- cubic Y2O3, calcium-zirconium pair (Ca(Y)–Zr(Y)), charge -1, spin 1/2, on the Y site with 6 O at a mean 2.28 Å and the Y site with 6 O at a mean 2.28 Å, about C1 symmetry, nucleus: Y with 6 O at 2.27 to 2.33 Å, 3.82 Å from the atom with the most spin: HSE06 (remark: hardly checked against measurements for such a metal; the orbital term is left out, and may be large; the isotropic part lacks core polarization) isotropic HFCC of ⁸⁹Y -18.1 MHz, axial component b of the ⁸⁹Y hyperfine tensor (where A∥ = a + 2b) -1.16 MHz